First-principles data

1. Ag3AuS2 (R-3m): DD-r2SCANH with spin-orbit coupling excess of the least direct gap over the band gap by DD-r2SCANH 0.00 eV
2. Zn2PN3 (Cmc21): DFT (r2SCAN) (remark: no self-trapped carrier was found) hole self-trapping energy 0.00 eV
3. trigonal ScHf2N3 (P-3m1), (0001) facet: the study of adsorption in the RPA (on RPBE's orbitals and structures) energy of CO on one atom less that at its best other site, in the RPA 0.66 eV
4. Ba3Si2As4 (C2/c): r2SCAN+rVV10 shear modulus 26 GPa, Young's modulus 64 GPa
5. tetragonal Pt9Zn2Sb (P4/mmm): DFT (LDA) net magnetic moment 0.00 μB per atom
6. cubic YB6 (Pm-3m): r2SCAN+rVV10 volume 9.7 Å³ per atom
7. orthorhombic V3Si2O8 (Cmce), double counting: fixed, kelvin: 600: r2SCAN+DMFT at 600 K with a fixed double counting, paramagnetic paramagnet's gap by DMFT 0.0 eV, paramagnet's largest lasting local moment along one axis by DMFT 2.59 μB, largest instantaneous local moment along one axis by DMFT 2.75 μB
8. orthorhombic Ca2GaPN4 (Pmn21): DFT (r2SCAN) net magnetic moment 0.00 μB per atom
9. monoclinic ordered Hf1.5Zr0.5N (C2/m), (1 0 -1) facet: DFT (r2SCAN) surface energy 1.77 J/m²
10. BaZnO2 (P3121): r2SCAN+rVV10 shear modulus 36 GPa, Young's modulus 97 GPa
11. cubic ScPd (Pm-3m), (1 1 0) facet: DFT (r2SCAN) surface energy 1.28 J/m²
12. La2Co2Te (P63/mmc), double counting: fixed, kelvin: 600: r2SCAN+DMFT at 600 K with a fixed double counting, paramagnetic paramagnet's gap by DMFT 0.0 eV
13. cubic Zr2Ir6B (Fm-3m), (1 1 1) facet: RPA, on RPBE's structures adsorption energy of CO in the RPA -1.58 eV
14. Ag2SiS3 (P21/c): r2SCANh volume 21.6 Å³ per atom
15. monoclinic YZr5N4 (C2/m): DFT (r2SCAN) net magnetic moment 0.00 μB per atom
16. monoclinic HgCdSeS (Cc): r2SCAN+rVV10 shear modulus 14 GPa, Young's modulus 39 GPa
17. Y4GeS3 (R-3m), (01-18) surface: DFT (r2SCAN) (remark: on (01−18), N next to Y, H to Ge and Y) barrier to splitting adsorbed NH3 in r2SCAN 1.01 eV, barrier to splitting gaseous NH3 in r2SCAN 0.04 eV, energy of NH3's fragments side by side in r2SCAN -0.43 eV, transition-state energy for splitting NH3 in r2SCAN 0.04 eV
18. rhombohedral Ca2Rh3Sb (R-3m), face: (0 0 1): DFT (PBEsol) surface energy of the lowest termination of (001) 0.64 J/m², work function of the lowest termination of (001) 2.92 eV
19. monoclinic BiInTe3 (P21/m): r2SCAN+rVV10 density 6.01 g/cm³, energy above competing phases 109 meV/atom, cohesive energy 2.78 eV/atom
20. D019 GdAl3: r2SCAN, from the Fermi surface mean plasma frequency 3.67 eV
21. double perovskite Ca2FeTaO6: r2SCAN+U shear modulus 95 GPa, Young's modulus 242 GPa
22. orthorhombic Rh2CuZn3 (Cmmm): r2SCAN+rVV10 computed band gap 0.00 eV
23. Cu2HgSiTeS3 (Cm): hybrid DFT (HSE06) computed least direct gap 1.28 eV, computed band gap with spin-orbit coupling 1.24 eV
24. cubic Na3AsS4 (I-43m), spin polarization neglected: r2SCAN+rVV10 volume 21.3 Å³ per atom